| compound | space group | case | functional | remark | result |
|---|---|---|---|---|---|
| bare CoSi2(111), ending in a Si-Co-Si trilayer | - | N atom (bonded to 2 C and Hf) of intact adsorbed Hf(NEtMe)4, coverage 0.91 per nm² | r2SCAN ΔSCF on r2SCAN+rVV10 geometries | not checked against measurements; the hole is probably overscreened in this small cell | core-level N 1s binding-energy shift (relative to N bonded to 2 C and Hf in gaseous Hf(NEtMe)4, after adding the adsorbate-free surface's work function) 0.61 eV; final-state (screening) part of the N 1s shift (relative to N bonded to 2 C and Hf in gaseous Hf(NEtMe)4, after adding the adsorbate-free surface's work function) -1.51 eV |
| wet-etch reaction in which aqueous OH⁻ breaks the Si-Si bond of silicon modeled as a Si(OH)₃-SiH₂OH cluster | - | 3 added explicit waters, c(etchant) = 1 mol/L, along the associative path | r2SCAN-D4/SMD//B3LYP-D4 | this method missed its lab check | overall free-energy barrier ΔG‡ (25 °C, largest climb from the reactants or any earlier minimum) 55.3 kJ/mol; log10(k_Eyring/s⁻¹) per bond at 25 °C with 1 mol/L etchant 3.1 |
| Si | - | substitutional zinc atom, charge 0, spin 1, about C3v symmetry, nucleus: Si with 3 Si at 2.33 to 2.35 Å and 1 Zn at 2.45 Å, 2.45 Å from the atom with the most spin, mean of 3 alike | r2SCAN on HSE06 geometries | the ground state is unsure; sensitive to the k-mesh | spin-up minus spin-down electron count in the atom's Voronoi cell 0.199 electrons |
| In-Ga-Zn oxide (amorphous, 1:2:1 metal atomic ratio) | - | O atom (neighbours Ga at 1.90 Å (which has 4 O), Ga at 1.90 Å (4 O), Ga at 1.92 Å (3 O); 2.55 Å from the defect) at an O vacancy (charge +1; the missing O was bonded to 1 In, 1 Ga and 1 Zn; nearest metals Ga at 1.9 Å, Zn at 2.3 Å, In at 2.5 Å, Ga at 3.2 Å and Zn at 3.2 Å) | r2SCAN | a learned potential made the glass; this form is never the stable one in HSE06 | s-channel spin population in the atom's projector augmented-wave sphere 0.011 electrons; l = 1 projected spin population in the atom's PAW augmentation sphere 0.048 electrons |
| IrHfGe | Pnma | at the r2SCAN equilibrium geometry, lattice constants ordered b < a < c | r2SCAN | - | ballistic-limit conductance per cross-sectional area, current crossing the (111) plane 0.385 ×10¹⁵ S/m² |
| cubic BAs | F-43m | Mo on B's site, charge -1, no free-carrier scattering, 1e20 defects/cm³ | PBEsol (partly with r2SCAN force constants) + T-matrix and Boltzmann transport | the same calculation in r2SCAN missed its lab check on dopants that give free carriers; from a small supercell, whose images affect the defect strongly | lattice contribution to the thermal conductivity at 200 K 165 W/(m·K); lattice contribution to the thermal conductivity at 400 K 108 W/(m·K); lattice contribution to the thermal conductivity at 600 K 86.1 W/(m·K) |
| a-SiO₂ slab with 4.1 surface OH per nm² | - | bis(ethylcyclopentadienyl)ruthenium adsorbed on a full inhibitor layer of pivalic acid (bound by tBuCOOH + OH* → C5H9O2* + H2O; 2.8 per nm²), less one molecule per cell,, A = 1.45 nm² per cell | transition-state theory on rev-vdW-DF2//r2SCAN+rVV10 | not checked against measurements; one patch of a glass that a learned potential made; the slab has a lower form; with estimated vibrations | Arrhenius desorption activation energy of the intact molecule at 250 °C 0.78 eV; log10 of the rate coefficient for molecular desorption in s⁻¹ at 150 °C 8.9; log10 of the rate coefficient for molecular desorption in s⁻¹ at 250 °C 10.7; log10 of the rate coefficient for molecular desorption in s⁻¹ at 350 °C 11.9 |
| BH2Cl adsorbed on Mo(110) | - | - | RPBE//rev-vdW-DF2 | the same calculation in rev-vdW-DF2 missed its lab check on binding energies | harmonic free energy of adsorption at 10 Pa and 200 °C -0.70 eV; harmonic free energy of adsorption at 10 Pa and 300 °C -0.44 eV; harmonic free energy of adsorption at 10 Pa and 400 °C -0.17 eV |
| InGaZnO₄ (amorphous, low density, 5.53 g/cm³) | - | O atom (bonded to 2 Ga and 1 Zn; 3.03 Å from the defect) at an O vacancy holding one H (charge -1; as H on metal; the missing O was bonded to 1 In, 1 Ga and 2 Zn; nearest metals Zn at 1.9 Å, Ga at 1.9 Å, In at 2.3 Å, Zn at 2.4 Å and Ga at 3.5 Å) | r2SCAN | such values missed their lab check; a learned potential made the glass; it may ionize in a larger cell; metals trap two of the electrons, and in HSE06 such forms are almost never as stable as charge +1 | ¹⁷O quadrupole coupling constant (C_Q) 4.51 MHz; electric field gradient asymmetry parameter 0.74 |
| the gas-phase reaction WO(OiPr)4 → W(O)H(OiPr)3 + Me2CO | - | - | PBE0-D3(BJ) | not checked against measurements | enthalpy of activation at 298 K (one step) 180.3 kJ/mol; entropy of activation at 298 K and 1 bar (one step) -8 J/(mol K) |
| α-Ga₂O₃ | - | phosphorus incorporated on the gallium sublattice | r2SCAN | this charge state isn't settled | closest phosphorus–oxygen distance, charge state +2 1.68 Å; off-center displacement of P (charge state +2) 0.15 Å; closest phosphorus–oxygen distance, charge state +1 1.61 Å; off-center displacement of P (charge state +1) 0.22 Å; closest phosphorus–oxygen distance, charge state 0 1.70 Å; off-center displacement of P (charge state 0) 0.27 Å |
| bare Cu(111) | - | reaction HfCl4 → HfCl3* + Cl* at a full inhibitor layer of benzotriazole (bound by benzotriazole → C6H4N3* + ½ H2; 4.7 per nm²), 1.48 nm² cell, gas at 10 Pa | transition-state theory on rev-vdW-DF2//r2SCAN+rVV10 | not checked against measurements; from a constrained structure, not a true saddle; with estimated vibrations | Arrhenius activation energy at 250 °C, relative to the adsorbed state 2.58 eV; log10 of the rate constant from the adsorbed state in s⁻¹ at 250 °C -12.1; log10 of the backward rate constant (s⁻¹) at 250 °C 12.4; log10 of the one-way (forward) rate per site in s⁻¹ at 250 °C, with no reverse reaction -22.8 |
| AlMo₃ | Pm-3n | fluorine interstitial | RPBE | not checked against measurements | relative formation energy of F (most stable site = 0) under extreme Mo-rich conditions, at which a native defect forms at no energy cost 0.50 eV; relative formation energy of F (most stable site = 0) under extreme Al-rich conditions, at which a native defect forms at no energy cost 0.37 eV; E_f − E_f,min for F sites at mid-range chemical potentials 0.06 eV |
| transformation of HF plus Ge(OH)₃(NH₂) into NH₃ plus GeF(OH)₃ under aqueous conditions | - | 1 mol dm⁻³ in pure water, undissociated forms, no explicit solvent | r2SCAN-D4/SMD//B3LYP-D4 | checked against only a few measurements; the continuum hydrates HF too weakly | ΔG_rxn at 25 °C -49.9 kJ/mol |
| the gas-phase dissociation HfF2(NMe2)2⁻ → HfF(NMe2)2⁻ + F | - | - | ωB97M-V//ωB97X-D3(BJ) | not checked against measurements; the ion is at best metastable; a dipole-bound anion wouldn't show in this basis | reaction energy for dissociation at 0 K 6.46 eV |
| beta-Si₃N₄ | - | sulfur incorporated on the nitrogen sublattice, N(2c) site on the C3 axis, defect charge +1 | HSE06 (partly with r2SCAN force constants) + T-matrix | not checked against measurements; the defect's scattering is probably a little low; a weak resonance can come from the cell's size; this method makes the pure crystal's conductivity far too high | resonant frequency of phonon–defect scattering 5.2 THz |